Q: What does DFT-r2SCAN give for an O vacancy holding one H in amorphous InGaZnO4 of low density (5.53 g/cm³) (charge +1, with H bonded to Ga at 1.65 Å, In at 2.27 Å, and 2.57 Å from the nearest O) (remark: a learned potential made the glass; this method's wavenumbers just missed their lab check)?
A: The ω$_{max}$ of H (harmonic) is 1565 cm-1 and the net atomic charge of H from Bader analysis is -0.45 e.